Computed values

Compound & System & Method & Remark & Result \\
\hline
bare alpha-Al$_2$O$_3$ (0001) & surface Al atom (bonded to 3 O and H; 0.3 Å above the adsorbate-free surface's top heavy atom; one of 2 alike) beside reacted SiH4 (split into SiH3 (on Al and O) and H (on Al)), 0.73 nm⁻² coverage & PBEsol ΔSCF on r2SCAN+rVV10 geometries & its lab check passed, but had no case like this; other products may be lower & Al 2p3/2 chemical shift referenced to the substrate's own Al 2p3/2 line 0.05 eV \\
clean RuAl(110) surface & surface Al atom (bonded to 6 Ru and 2 Al, and to Mo of the adsorbate; 0.3 Å below the adsorbate-free surface's top heavy atom) beside intact adsorbed MoCl5, 1.00 nm⁻² coverage & PBEsol ΔSCF on r2SCAN+rVV10 geometries & its lab check passed, but had no case like this; at best metastable, as a reacted form is lower & Al 2p3/2 chemical shift referenced to the substrate's own Al 2p3/2 line -0.17 eV \\
clean NiAl(110) surface & surface Al atom (bonded to 6 Ni and 3 Al, and to Cl of the adsorbate; 0.1 Å above the adsorbate-free surface's top heavy atom; one of 4 alike) beside intact adsorbed SnCl4, 1.08 nm⁻² coverage & PBEsol ΔSCF on r2SCAN+rVV10 geometries & its lab check passed, but had no case like this; partly dissociated, with a bond stretched by over 18%; at best metastable, as a reacted form is lower & Al 2p3/2 chemical shift referenced to the substrate's own Al 2p3/2 line 0.32 eV \\
α-cristobalite SiO$_2$(101) with 4.9 Q³ silanols/nm² & Al atom (bonded to O and 2 C, and to O of the surface) of intact adsorbed AlMe2(OiPr), 0.61 nm⁻² coverage & PBEsol ΔSCF on r2SCAN+rVV10 geometries & not checked against measurements & Al 2p3/2 binding energy shift vs. gaseous dimethylaluminum isopropoxide (reference Al bonded to O and 2 C) -0.59 eV \\
F-covered AlN(0001) (3 F per 4 topmost Al) & surface Al atom (bonded to 3 N, and to Cl of the adsorbate; 1.7 Å below the adsorbate-free surface's top heavy atom; one of 2 alike) beside intact adsorbed HfCl4, 1.00 nm⁻² coverage & HSE06 ΔSCF on r2SCAN+rVV10 geometries & its lab check passed, but had no case like this; the slab has an unscreened polarization field; the slab's own field lowers the top's lines by roughly 0.55 eV against the substrate's; a bond of the surface opens & Al 2p3/2 chemical shift referenced to the substrate's own Al 2p3/2 line 0.33 eV \\
Si$_3$N$_4$(0001) (β phase, NH$_2$: 6.0 nm⁻², NH: 6.0 nm⁻²) & Al atom (bonded to 3 Cl, and to N of the surface) of intact adsorbed AlCl3, 0.67 nm⁻² coverage & HSE06 ΔSCF on r2SCAN+rVV10 geometries & not checked against measurements & Al 2p3/2 chemical shift referenced to the aluminum atom bonded to 3 Cl in the free AlCl$_3$ molecule -3.77 eV \\